First-principles data

When tetragonal (P42/nmc) HfO2 with In on 12.5% of the cation sites and compensating vacancies on 3.12% of the O sites (stress-free, one quasi-random Hf28In4O62 cell) is calculated with r2SCAN+rVV10 (remark: the tetragonal cell is distorted, and is tetragonal only on average), the effective coordination of In atoms is 6.3, the mean In bond length is 2.195 Å, the effective coordination of Hf atoms is 6.7, the mean Hf bond length is 2.136 Å, the effective coordination of O atoms is 3.5 and the mean O bond length is 2.143 Å.
We ran transition-state theory on optB88-vdW//r2SCAN+rVV10 on the reaction O-H* + HfCl4 → O-HfCl3* + HCl at a full inhibitor layer of butyltrihydroxysilane (bound by Si(nBu)(OH)3 + H* → SiC4H11O2* + H2O; 2.8 per nm²), less one molecule per cell, on amorphous SiO2 with 4.1 OH per nm² (1.45 nm² cell, gas at 10 Pa) (remark: not checked against measurements; one patch of a glass that a learned potential made; the slab has a lower form; with estimated vibrations) and found that its E_a for desorption of the gaseous product (Arrhenius, 250 °C) is 0.34 eV and its log10 of the desorption rate constant of the gaseous product in s⁻¹ at 250 °C is 12.3.
When the etch step *WI + *I → WI2(g) (the W is an adatom, and takes I from the terrace) on I-covered W(110) (3.5 I atoms per nm² on the terrace) (1.13 nm² supercell) is calculated with r2SCAN+rVV10 (remark: not checked against measurements; the open-shell product is less sure), the ΔE_des of the gaseous product is 7.30 eV and the E_des of the product from its lowest-energy adsorbed state found is 7.48 eV.
We ran vdW-DF2 on tBuCOOH adsorbed on bare Mo(110) (undissociated, 0.89 molecules/nm²) and found that its d_min(C_ads-Mo_surf) is 2.28 Å.
We ran r2SCAN+rVV10 on Si in place of Al at the 180° domain wall on (21-30) in wurtzite AlN (an IDB* with a kink every 2½ cells, whose step moves those kinks, at +2% biaxial strain across the polar axis, charge +1, one defect per 82 Å² of wall) (remark: not checked against measurements; uncorrected for its images' field, which can attract the wall) and found that its activation energy for the domain wall to step through the defect (easier direction) is 1.414 eV, its energy barrier for the domain wall to step through the defect in the harder direction is 1.415 eV, its overall barrier to wall passage through the defect, lower-barrier direction is 1.440 eV and its overall migration barrier of the domain wall past the defect in the harder direction is 1.499 eV.
We ran CCSD(T)//ωB97X-D3(BJ) on gaseous AsF2Br (name: bromodifluoroarsine) and found that its vertical ionization energy is 11.23 eV.
We ran harmonic transition-state theory on r2SCAN+rVV10//rev-vdW-DF2 on the loss of one H atom from adsorbed CCHCH(O)CHCHC to the Ru(101̄5) surface, leaving CCHCHC(O)CHC* and H* (remark: the same calculation in rev-vdW-DF2 missed its lab check on barriers) and found that its log₁₀ of the forward rate constant k_f (s⁻¹) at 200 °C is 2.8, its log₁₀ of the forward rate constant k_f (s⁻¹) at 300 °C is 4.7, its log₁₀ of the forward rate constant k_f (s⁻¹) at 400 °C is 6.1 and its log10(k_rev/s⁻¹) at 300 °C, per site at unit coverages is -3.8.
We ran HSE06 on v_O in rutile (titanium dioxide) (charge 0, spin 1, about C1 symmetry, nucleus: Ti with 6 O at 2.00 to 2.03 Å, with the most spin) (remark: hardly checked against measurements for such a metal; the orbital term is left out, and may be large) and found that its titanium-47 axial hyperfine parameter b, defined by A∥ = a + 2b is 6.68 MHz.
We ran PBEsol on orthorhombic Ca1 Cd2 Pd1 (space group Pnma) (crystal structure from r2SCAN, cell edges c, a, b in order of increasing length) and found that its Sharvin conductance per unit area through the (001) plane is 0.428 ×10¹⁵ S/m², its Sharvin conductance per unit area through the (100) plane is 0.452 ×10¹⁵ S/m², its Sharvin conductance per unit area through the (010) plane is 0.504 ×10¹⁵ S/m², its Sharvin conductance per unit area through the (110) plane is 0.488 ×10¹⁵ S/m², its Sharvin conductance per unit area through the (101) plane is 0.437 ×10¹⁵ S/m² and its Sharvin conductance per unit area through the (011) plane is 0.445 ×10¹⁵ S/m².
We ran r2SCAN on an O atom (bonded to 2 In, 1 Ga and 1 Zn; 3.66 Å from the defect) at interstitial H (charge -1; as a hydroxyl; nearest metals Ga at 2.5 Å, In at 2.6 Å, In at 2.7 Å, Ga at 2.8 Å and In at 3.1 Å) in amorphous phase of In-Ga-Zn-O with 4:1:1 cation stoichiometry (remark: such values missed their lab check; a learned potential made the glass; metals trap two of the electrons, and in HSE06 such forms are almost never as stable as charge +1; includes a lasting rearrangement of the glass) and found that its NQCC C_Q for ¹⁷O is 2.94 MHz and its electric field gradient asymmetry parameter is 0.81.
We ran harmonic transition-state theory on RPBE//rev-vdW-DF2 on the Rh(CH₂CHCH₂)₃* + O* → Rh(CH₂CHCH₂)₂* + CH₂CH(CH₂)O* step on the (211) surface of Rh (remark: a much lower path may exist; only an estimate, as no saddle converged) and found that its log10 of the forward rate constant in s⁻¹ at 200 °C, per site at unit coverages is -0.6, its log10 of the forward rate constant in s⁻¹ at 300 °C, per site at unit coverages is 1.8, its log10 of the forward rate constant in s⁻¹ at 400 °C, per site at unit coverages is 3.6 and its log10(k_rev/s⁻¹) at 300 °C, per site at unit coverages is 4.1.
We ran r2SCAN on r2SCAN+rVV10 geometries on a Si atom (bonded to 3 H and N) of intact adsorbed SiH3(NMe2) on bare Si(100) slab with p(2×2) dimer buckling (θ = 0.85 nm⁻²) (remark: at best metastable, as a reacted form is lower) and found that its Si Bader charge (ground state) is 2.60 e, its Bader atomic charge q(Si) in the core-hole final state, hole charge counted is 1.77 e and its screening electrons gained by the adsorbate with the core hole (Bader count, which overstates charge transfer) is 0.44.
When pyrite-type copper diselenide (DFT-r2SCAN optimised crystal structure) is calculated with LAK + Boltzmann transport with a constant mean free path (remark: not checked against measurements), the transverse orbital magnetoresistance Δρ/ρ at Bλ = 100 T nm (averaged over three axes) is 0.74 %, the transverse orbital magnetoresistance Δρ/ρ at Bλ = 1000 T nm (averaged over three axes) is 24 %, the longitudinal orbital MR (three-axis average, field × mean free path = 100 T nm) is 0.30 % and the longitudinal orbital MR (three-axis average, field × mean free path = 1000 T nm) is 4.9 %.
When an adlayer of EtCp on Ir(211) (1.82 nm² cell) is calculated with RPBE//rev-vdW-DF2 (remark: not checked against measurements; a forced packing, past saturation), the ΔE_f per adsorbate at 3.8 nm^-2 vs. CH₄(g) and H₂(g), mean is 8.26 eV and the ΔE_f per adsorbate at 4.4 nm^-2 vs. CH₄(g) and H₂(g), mean is 8.63 eV.
When the gas-phase reaction B(OiPr)3 + HF → BF(OiPr)2 + iPrOH is calculated with r2SCAN-D4//PBE0-D3(BJ) (remark: not checked against measurements), the reaction enthalpy change, ΔH_rxn (298 K) is -14.4 kJ/mol.
We ran a collision-limit estimate on ωB97M(2)//PBE0-D3(BJ) on the gas-phase reaction [Ga(CF3)3]2 → 2 Ga(CF3)3 (remark: not checked against measurements; the dimer is a loose pair) and found that its upper bound on log10(k∞/s⁻¹) at 200 °C is 10.0, its upper bound on log10(k∞/s⁻¹) at 300 °C is 11.7 and its upper bound on log10(k∞/s⁻¹) at 400 °C is 13.0.
We ran rev-vdW-DF2 on CO surface species on a Mo₃Si(110) slab with silicon termination and found that its d_min(C–Mo), adsorbate C to surface Mo is 2.02 Å and its r(C–O) within the adsorbate is 1.16 Å.
When a pair of neutral Y and W atoms in vacuum (energies in the center-of-mass system, collision at zero impact parameter, lowest state found) is calculated with scalar-relativistic MP2 (remark: not checked against measurements; lacks spin-orbit coupling, which matters here; far from CCSD(T), as second order isn't enough), the classical turning point at 3 eV is 1.732 Å, the classical turning point at 10 eV is 1.583 Å and the classical turning point at 30 eV is 1.404 Å.
We ran transition-state theory on PBE0-D3(BJ) on the gas-phase reaction TiF4 + NH3 → TiF3(NH2) + HF (remark: not checked against measurements; the saddle lies below the separated products; the barrier from the reactants' complex may be much higher) and found that its log10 k_eff (s⁻¹) per molecule at 100 Pa co-reactant pressure and 200 °C is -4.7, its log10 k_eff (s⁻¹) per molecule at 100 Pa co-reactant pressure and 300 °C is -3.3 and its log10 k_eff (s⁻¹) per molecule at 100 Pa co-reactant pressure and 400 °C is -2.3.
We ran r2SCAN with HSE06 band edges + a hydrogenic model with r2SCAN's band mass on interstitial Ag in GeSi3 (space group P-4m2) (an ordered alloy, in the growth that favours it most, with chemical potentials relative to the elements of 0 eV for Ag) (remark: a lower state may be missing; not checked against measurements) and found that its formation energy at the VBM for charge state 0 is 2.75 eV.
When Ti–O bond cleavage in the titanium silicate cluster model Ti(OH)₃–OSi(OH)₃ by HF with H₃O⁺ in aqueous solution (3 extra explicit H2O, [preassociated etchant] = 1 M, via initial coordination of the entering group to the metal) is calculated with LC-ωPBE-D3(BJ)/SMD//B3LYP-D4 (remark: this method missed its lab check; includes the metal's uptake of water; the metal may hold too few waters; forms with a further bridge, which can be much lower, were left out), the ΔG of the reactant complex vs. separated reactants (25 °C) is -9.2 kJ/mol, the G_rel of the 1st intermediate (intact bond, new metal-bound group other than H2O, T = 25 °C, referenced to separated reactants) is -44.9 kJ/mol, the TS2 free energy referenced to the free reactants (H-transfer step, T = 25 °C) is -31.9 kJ/mol, the ΔG of the second intermediate vs. separated reactants (bond intact, new ligand other than H2O on the metal, 25 °C) is -31.5 kJ/mol, the free energy at 25 °C of the third activated complex (cleavage of the Ti-O bond) with the separated reactants taken as zero is -9.0 kJ/mol and the G(product complex) − G(separated reactants) at 25 °C is -31.9 kJ/mol.
We ran ωB97M-V/SMD//B3LYP-D4 with 12 explicit outer waters and a learned potential's vibrations on the aqueous conversion of [Hf(C4H3O6)(OH)(H2O)4] (square antiprismatic, singlet, ligand bound by 1 alcohol O and 2 carboxyl O, protonated at alcohol O) to [Hf(C4H4O6)(OH)2(H2O)2] (pentagonal bipyramidal, singlet, ligand bound by 1 alcohol OH and 2 carboxyl O, protonated at alcohol O and coordinated alcohol O) (balanced by liquid water; ligand, in any protonation state: L-tartrate) (remark: not checked against measurements; unsure by about 10 kJ/mol) and found that its standard ΔG at 25 °C is 9.0 kJ/mol.
When layered Y-doped Pca2₁ ZrO₂, Y on 6.25% of cation sites filling adjacent cation planes ⊥ b in turn, with compensating vacancies on 1.56% of O sites (zero stress, Zr₃₀Y₂O₆₃ supercell, homogeneous polarization switching via the tetragonal phase) is calculated with PBEsol (remark: not checked against measurements), the energy barrier for polarization reversal is 24.8 meV per formula unit and the ΔE between final and initial polarization states, E_final − E_initial, with dopants kept on their original sites is 4.4 meV per formula unit.
We ran transition-state theory with Eckart tunneling on PBE0-D3(BJ)//ωB97X-D3(BJ) on the gas-phase protolysis SiBr4 + HI → SiBr3I + HBr (remark: the same calculation in ωB97M-V missed its lab check on rates) and found that its log10 k at 100 °C (high-pressure limit, k in cm³ molecule⁻¹ s⁻¹) is -34.6, its log10 k at 200 °C (high-pressure limit, k in cm³ molecule⁻¹ s⁻¹) is -30.0, its log10 k at 300 °C (high-pressure limit, k in cm³ molecule⁻¹ s⁻¹) is -26.9 and its log10 k at 400 °C (high-pressure limit, k in cm³ molecule⁻¹ s⁻¹) is -24.7.
We ran r2SCAN+rVV10 on one Rh atom on free-standing pristine monolayer 1T-PtSe2 (remark: not checked against measurements; may not be converged) and found that its energy barrier for passing through the monolayer from its lowest-energy site is 1.58 eV.
We ran HSE06 on Ge_Ga in CuAu-ordered GaAlAs₂ (space group P4̄m2) (ordered phase of the alloy) (remark: not converged with the cell's size; this method missed its lab check) and found that its (+/0) defect level above the top of the valence band is 1.67 eV and its (+/0) defect level below the bottom of the conduction band is 0.18 eV.
When Ga-substituted wurtzite Al₀.₆₇Sc₀.₃₃N (16.7% cation-site substitution) (stress-free, Al₂₄Sc₁₆Ga₈N₄₈ SQS supercell, one configuration) is calculated with r2SCAN+rVV10, the cell length a is 3.270 Å and the cell length c is 5.049 Å.
We ran ωB97M-V with measured sublimation enthalpies and rev-vdW-DF2's formation energy of the solid on the reaction 6 Al(CH3CH(CH2)CH3)3(g) + Ru(CO)5(g) → RuAl6(s) + 9 CH3CH(CH3)CH3(g) + 9 CH3C(CH2)CH3(g) + 5 CO(g) (remark: this method missed its lab check) and found that its ΔH_r at 298 K is 0.32 eV.
When Si* on Al-terminated γ-TiAl(110) is calculated with RPBE//rev-vdW-DF2 (remark: the same calculation in rev-vdW-DF2 missed its lab check), the formation energy relative to SiH₄(g) and H₂(g) is -0.01 eV.
When an O atom (neighbours Ga at 1.86 Å (which has 4 O), In at 2.20 Å (5 O), In at 2.32 Å (5 O), In at 2.43 Å (5 O); 2.75 Å from the defect) at an O vacancy holding one H (charge +1; as H on metal; the missing O was bonded to 1 In, 1 Ga and 1 Zn; nearest metals Zn at 1.8 Å, In at 2.0 Å, Ga at 2.8 Å, Zn at 3.0 Å and Zn at 3.3 Å) in low-density amorphous InGaZnO₄ (5.24 g/cm³) is calculated with r2SCAN (remark: not checked against measurements; a learned potential made the glass; the structure isn't a minimum in HSE06; without the cell's charged background, about 0.2 eV higher per unit of positive charge; with the core hole its sign may differ), the initial-state contribution to the O 1s binding energy shift from the average over O atoms in the defect-free film is 0.33 eV and the O 1s BE shift (initial state only, same atom, defective minus pristine) is 0.32 eV.
When the surface reaction AlCl₃* + CuCl* ⟶ AlCl₄* + Cu* on the Al-terminated (001) slab of θ-phase CuAl₂ is calculated with rev-vdW-DF2 (remark: this method puts whole depositions too far uphill; the surface itself rearranges), the reaction energy with each species adsorbed separately is 0.05 eV.
We ran CCSD(T)//ωB97X-D3(BJ) on the gas-phase dissociative ionization e⁻ + InMe(O2CH) → In(O2CH) + CH3⁺ + 2 e⁻ (remark: not checked against measurements) and found that its thermodynamic energy threshold E_thr at 0 K is 10.48 eV.